DFT results

HSE06 + spin-orbit coupling gives p-type carriers in HgI2-type zinc chloride a thermopower at 300 K for a doping level of 1e+18 cm⁻³ of 663 μV K⁻¹, a thermopower at 300 K for a doping level of 1e+19 cm⁻³ of 466 μV K⁻¹, a thermopower at 300 K for a doping level of 1e+20 cm⁻³ of 278 μV K⁻¹ and a thermopower at 300 K for a doping level of 1e+21 cm⁻³ of 126 μV K⁻¹.
r2SCAN + spin-orbit coupling gives n-type carriers in monoclinic tritin octafluoride (space group P2₁/c) a thermopower at 300 K for a doping level of 1e+18 cm⁻³ of -538 μV K⁻¹, a thermopower at 300 K for a doping level of 1e+19 cm⁻³ of -342 μV K⁻¹, a thermopower at 300 K for a doping level of 1e+20 cm⁻³ of -172 μV K⁻¹ and a thermopower at 300 K for a doping level of 1e+21 cm⁻³ of -66 μV K⁻¹.
HSE06 + spin-orbit coupling predicts that p-type carriers in antifluorite sodium sulfide has a thermopower at 300 K for a doping level of 1e+18 cm⁻³ of 765 μV K⁻¹, a thermopower at 300 K for a doping level of 1e+19 cm⁻³ of 567 μV K⁻¹, a thermopower at 300 K for a doping level of 1e+20 cm⁻³ of 371 μV K⁻¹ and a thermopower at 300 K for a doping level of 1e+21 cm⁻³ of 191 μV K⁻¹.
r2SCAN + spin-orbit coupling predicts that n-type carriers in orthorhombic Sr₂CdAs₂ (space group Cmc2₁) has a thermopower at 300 K for a doping level of 1e+18 cm⁻³ of -246 μV K⁻¹, a thermopower at 300 K for a doping level of 1e+19 cm⁻³ of -91 μV K⁻¹ and a thermopower at 300 K for a doping level of 1e+20 cm⁻³ of -28 μV K⁻¹.
HSE06 + spin-orbit coupling gives electrons in Ca3SiO4Br2 (space group P-1) a thermopower at 300 K for a doping level of 1e+18 cm⁻³ of -371 μV K⁻¹, a thermopower at 300 K for a doping level of 1e+19 cm⁻³ of -183 μV K⁻¹ and a thermopower at 300 K for a doping level of 1e+20 cm⁻³ of -55 μV K⁻¹.
HSE06 + spin-orbit coupling gives n-type carriers in orthorhombic BiSbO₃ (space group Pnnm) a thermopower at 300 K for a doping level of 1e+18 cm⁻³ of -534 μV K⁻¹, a thermopower at 300 K for a doping level of 1e+19 cm⁻³ of -337 μV K⁻¹, a thermopower at 300 K for a doping level of 1e+20 cm⁻³ of -154 μV K⁻¹ and a thermopower at 300 K for a doping level of 1e+21 cm⁻³ of -38 μV K⁻¹.
HSE06 + spin-orbit coupling gives n-type carriers in tetragonal Ag₂BeSnS₄ (space group I-4) a thermopower at 300 K for a doping level of 1e+18 cm⁻³ of -306 μV K⁻¹, a thermopower at 300 K for a doping level of 1e+19 cm⁻³ of -131 μV K⁻¹ and a thermopower at 300 K for a doping level of 1e+20 cm⁻³ of -36 μV K⁻¹.
r2SCAN + spin-orbit coupling predicts that n-type carriers in monoclinic selenium monosulfide (space group C2) has a thermopower at 300 K for a doping level of 1e+18 cm⁻³ of -527 μV K⁻¹, a thermopower at 300 K for a doping level of 1e+19 cm⁻³ of -331 μV K⁻¹, a thermopower at 300 K for a doping level of 1e+20 cm⁻³ of -154 μV K⁻¹ and a thermopower at 300 K for a doping level of 1e+21 cm⁻³ of -66 μV K⁻¹.
r2SCAN + spin-orbit coupling gives n-type carriers in rhombohedral BOYS (space group R-3) a thermopower at 300 K for a doping level of 1e+18 cm⁻³ of -419 μV K⁻¹, a thermopower at 300 K for a doping level of 1e+19 cm⁻³ of -227 μV K⁻¹, a thermopower at 300 K for a doping level of 1e+20 cm⁻³ of -77 μV K⁻¹ and a thermopower at 300 K for a doping level of 1e+21 cm⁻³ of -11 μV K⁻¹.
r2SCAN + spin-orbit coupling predicts that p-type carriers in tetragonal Ag₂Bi₂O₂SeS (space group P4mm) (remark: The undoped crystal's own electrons and holes change the coefficient by 10 μV/K or more up to 10¹⁸ per cm³ at 600 K and up to 10¹⁹ at 900 K, and the second set's often at heavier doping and lower temperature too. Those values, of which some even have their sign reversed, hang on the gap, and on giving electrons and holes the same relaxation time. r2SCAN usually makes a gap too narrow. HSE06 gives these bands a gap of 0.92 eV) has a thermopower at 300 K for a doping level of 1e+18 cm⁻³ of 537 μV K⁻¹, a thermopower at 300 K for a doping level of 1e+19 cm⁻³ of 342 μV K⁻¹, a thermopower at 300 K for a doping level of 1e+20 cm⁻³ of 173 μV K⁻¹ and a thermopower at 300 K for a doping level of 1e+21 cm⁻³ of 81 μV K⁻¹.
HSE06 + spin-orbit coupling predicts that p-type carriers in hexagonal YbMgGa₄ (space group P-6m2) has a thermopower at 300 K for a doping level of 1e+18 cm⁻³ of -10 μV K⁻¹, a thermopower at 300 K for a doping level of 1e+19 cm⁻³ of -10 μV K⁻¹, a thermopower at 300 K for a doping level of 1e+20 cm⁻³ of -10 μV K⁻¹ and a thermopower at 300 K for a doping level of 1e+21 cm⁻³ of -4 μV K⁻¹.
HSE06 + spin-orbit coupling gives holes in Cu2CdSnTe4 (space group I-42m) a thermopower at 300 K for a doping level of 1e+18 cm⁻³ of 415 μV K⁻¹, a thermopower at 300 K for a doping level of 1e+19 cm⁻³ of 233 μV K⁻¹, a thermopower at 300 K for a doping level of 1e+20 cm⁻³ of 87 μV K⁻¹ and a thermopower at 300 K for a doping level of 1e+21 cm⁻³ of 28 μV K⁻¹.
HSE06 + spin-orbit coupling predicts that n-type carriers in tetragonal silver hexafluorotantalate (space group P4₂/mcm) (remark: The electrons are so heavy that they may hop rather than move in bands, which the calculation assumes) has a thermopower at 300 K for a doping level of 1e+18 cm⁻³ of -622 μV K⁻¹, a thermopower at 300 K for a doping level of 1e+19 cm⁻³ of -426 μV K⁻¹, a thermopower at 300 K for a doping level of 1e+20 cm⁻³ of -247 μV K⁻¹ and a thermopower at 300 K for a doping level of 1e+21 cm⁻³ of -129 μV K⁻¹.
HSE06 + spin-orbit coupling predicts that p-type carriers in monoclinic Na₅Hf₂F₁₃ (space group C2/m) (remark: The holes are so heavy that they may hop rather than move in bands, which the calculation assumes) has a thermopower at 300 K for a doping level of 1e+18 cm⁻³ of 785 μV K⁻¹, a thermopower at 300 K for a doping level of 1e+19 cm⁻³ of 586 μV K⁻¹, a thermopower at 300 K for a doping level of 1e+20 cm⁻³ of 388 μV K⁻¹ and a thermopower at 300 K for a doping level of 1e+21 cm⁻³ of 186 μV K⁻¹.
r2SCAN + spin-orbit coupling gives n-type carriers in rhombohedral LaAgTeS (space group R-3m) a thermopower at 300 K for a doping level of 1e+18 cm⁻³ of -599 μV K⁻¹, a thermopower at 300 K for a doping level of 1e+19 cm⁻³ of -401 μV K⁻¹, a thermopower at 300 K for a doping level of 1e+20 cm⁻³ of -204 μV K⁻¹ and a thermopower at 300 K for a doping level of 1e+21 cm⁻³ of -51 μV K⁻¹.
r2SCAN + spin-orbit coupling predicts that p-type carriers in tetragonal zircon bismuth vanadate has a thermopower at 300 K for a doping level of 1e+18 cm⁻³ of 556 μV K⁻¹, a thermopower at 300 K for a doping level of 1e+19 cm⁻³ of 360 μV K⁻¹, a thermopower at 300 K for a doping level of 1e+20 cm⁻³ of 178 μV K⁻¹ and a thermopower at 300 K for a doping level of 1e+21 cm⁻³ of 66 μV K⁻¹.
r2SCAN + spin-orbit coupling predicts that p-type carriers in monoclinic GaAl₂N₃ (space group Cc) has a thermopower at 300 K for a doping level of 1e+18 cm⁻³ of 708 μV K⁻¹, a thermopower at 300 K for a doping level of 1e+19 cm⁻³ of 510 μV K⁻¹, a thermopower at 300 K for a doping level of 1e+20 cm⁻³ of 314 μV K⁻¹ and a thermopower at 300 K for a doping level of 1e+21 cm⁻³ of 133 μV K⁻¹.
r2SCAN + spin-orbit coupling gives p-type carriers in monoclinic Cu₂ZnSnTe₂Se₂ (space group C2) (remark: The undoped crystal's own electrons and holes change the coefficient by 10 μV/K or more up to 10¹⁹ per cm³ at 300 K, up to 10²⁰ at 600 K and up to 10²⁰ at 900 K, and the second set's often at heavier doping and lower temperature too. Those values, of which some even have their sign reversed, hang on the gap, and on giving electrons and holes the same relaxation time. r2SCAN usually makes a gap too narrow. HSE06 gives these bands a gap of 0.50 eV) a thermopower at 300 K for a doping level of 1e+18 cm⁻³ of -75 μV K⁻¹, a thermopower at 300 K for a doping level of 1e+19 cm⁻³ of 114 μV K⁻¹, a thermopower at 300 K for a doping level of 1e+20 cm⁻³ of 115 μV K⁻¹ and a thermopower at 300 K for a doping level of 1e+21 cm⁻³ of 49 μV K⁻¹.
HSE06 + spin-orbit coupling predicts that n-type carriers in rhombohedral SrGa₂O(BO₃)₂ (space group R32) has a thermopower at 300 K for a doping level of 1e+18 cm⁻³ of -416 μV K⁻¹, a thermopower at 300 K for a doping level of 1e+19 cm⁻³ of -224 μV K⁻¹ and a thermopower at 300 K for a doping level of 1e+20 cm⁻³ of -75 μV K⁻¹.
HSE predicts that n-type carriers in rhombohedral KTmS₂ (space group R-3m) has a thermopower at 300 K for a doping level of 1e+18 cm⁻³ of -533 μV K⁻¹, a thermopower at 300 K for a doping level of 1e+19 cm⁻³ of -336 μV K⁻¹, a thermopower at 300 K for a doping level of 1e+20 cm⁻³ of -154 μV K⁻¹ and a thermopower at 300 K for a doping level of 1e+21 cm⁻³ of -42 μV K⁻¹.
HSE06 + spin-orbit coupling gives p-type carriers in rhombohedral ordered In₀.₅Al₀.₅BO₃ (space group R-3) a thermopower at 300 K for a doping level of 1e+18 cm⁻³ of 784 μV K⁻¹, a thermopower at 300 K for a doping level of 1e+19 cm⁻³ of 586 μV K⁻¹, a thermopower at 300 K for a doping level of 1e+20 cm⁻³ of 389 μV K⁻¹ and a thermopower at 300 K for a doping level of 1e+21 cm⁻³ of 203 μV K⁻¹.
HSE06 + spin-orbit coupling predicts that n-type carriers in monoclinic Ca₄GeN₄ (space group P2₁/c) has a thermopower at 300 K for a doping level of 1e+18 cm⁻³ of -368 μV K⁻¹, a thermopower at 300 K for a doping level of 1e+19 cm⁻³ of -181 μV K⁻¹ and a thermopower at 300 K for a doping level of 1e+20 cm⁻³ of -55 μV K⁻¹.
r2SCAN + spin-orbit coupling predicts that n-type carriers in orthorhombic ordered Sr₂.₅Ca₀.₅AlO₄F (space group Fmm2) has a thermopower at 300 K for a doping level of 1e+18 cm⁻³ of -384 μV K⁻¹, a thermopower at 300 K for a doping level of 1e+19 cm⁻³ of -195 μV K⁻¹, a thermopower at 300 K for a doping level of 1e+20 cm⁻³ of -60 μV K⁻¹ and a thermopower at 300 K for a doping level of 1e+21 cm⁻³ of -48 μV K⁻¹.
r2SCAN + spin-orbit coupling gives n-type carriers in tetragonal Na₂CaP₄O₁₂ (space group P4/nbm) a thermopower at 300 K for a doping level of 1e+18 cm⁻³ of -408 μV K⁻¹, a thermopower at 300 K for a doping level of 1e+19 cm⁻³ of -217 μV K⁻¹ and a thermopower at 300 K for a doping level of 1e+20 cm⁻³ of -70 μV K⁻¹.